Computed values

Within DFT-r2SCAN, Hf4SnC3 (P63/mmc) is found to have an interband imaginary permittivity ε″ at 0.5 eV of 25, an interband imaginary permittivity ε″ at 0.75 eV of 19, an interband imaginary permittivity ε″ at 1 eV of 27, an interband imaginary permittivity ε″ at 1.25 eV of 27, an interband imaginary permittivity ε″ at 1.5 eV of 22 and an interband imaginary permittivity ε″ at 2 eV of 19.
MgTiV(PO4)3 (Cc, no. 9) was studied in r2SCAN+U, where its Bader volume averaged over Mg sites equals 5.2 Å^3, its Bader volume averaged over Ti sites equals 6.9 Å^3, its Bader volume averaged over V sites equals 7.8 Å^3, its Bader volume averaged over P sites equals 2.8 Å^3 and its Bader volume averaged over O sites equals 15.5 Å^3.
Within DFT-r2SCAN, Y3Mg3C (Fd-3m) is found to have a Bader volume averaged over Y sites of 19.6 Å^3, a Bader volume averaged over Mg sites of 26.6 Å^3 and a Bader volume averaged over C sites of 23.8 Å^3.
Zr4PdGa (P4/mcc) was studied in DFT-r2SCAN, where its n(Zr 4d) per atom summed over filled states equals 3.0, its normalized first moment of the occupied Zr 4d projected density of states about EF equals -1.30 eV, its n(Pd 4d) per atom summed over filled states equals 9.2, its normalized first moment of the occupied Pd 4d projected density of states about EF equals -3.95 eV, its n(Ga 4s) per atom summed over filled states equals 1.1 and its normalized first moment of the occupied Ga 4s projected density of states about EF equals -6.48 eV.
Within DFT-r2SCAN, Rh2ZnGa (Pmma, no. 51) is found to have a N_4d(EF) of Rh in states/(eV·Rh atom) of 0.43, a N_3d(EF) of Zn in states/(eV·Zn atom) of 0.015, a N_4s(EF) of Ga in states/(eV·Ga atom) of 0.016 and a N_4p(EF) of Ga in states/(eV·Ga atom) of 0.12.
Within DFT-r2SCAN, KTh2(PO4)3 (potassium thorium phosphate) (C2/c, no. 15) is found to have an average Bader charge of K of 0.90 e, an average Bader charge of Th of 2.95 e, an average Bader charge of P of 3.88 e and an average Bader charge of O of -1.54 e.
TlC3H2S (P-1, no. 2) was studied in DFT-r2SCAN, where its G-modulus equals 7.8 GPa, its E equals 20.3 GPa, its Poisson coefficient equals 0.31, its density equals 4.39 g/cm^3, its bulk modulus B equals 16.6 GPa and its elastic anisotropy index Aᵁ equals 2.5.
C12H13N3O4 (Cc, no. 9) was studied in r2SCAN+rVV10, where its electron DOS mass mde equals 15 m_e, its CB effective density of states at 300 K equals 1.4e+21 cm^-3, its energy separation between the two lowest conduction bands equals 0.00 eV, its hole effective mass mh* equals 9.4 m_e, its mdh* equals 12 m_e and its 300 K effective density of valence-band states NV equals 1e+21 cm^-3.
Within DFT-r2SCAN, TbErAg2S4 (Cmm2) is found to have a volume of 22 A^3/atom.
CsPu2Br5 (Immm, no. 71) was studied in r2SCAN+rVV10, where its net magnetic moment μ equals 1.5 μ_B/atom.
Ba2ZnIn3 (Cm) was studied in DFT-r2SCAN, where its volume equals 31 A^3/atom.
Within r2SCAN+U, Fr2TlVF6 (R-3m, no. 166) is found to have an average Bader charge of Fr of 0.93 e, an average Bader charge of Tl of 0.88 e, an average Bader charge of V of 2.11 e and an average Bader charge of F of -0.81 e.